Calculated properties

Calculations on hexagonal ZrTiSi in P-62m, no. 189 with GGA-PBEsol (remark: without LO-TO splitting) yield a highest-frequency Γ mode without LO–TO splitting of 431 cm⁻¹.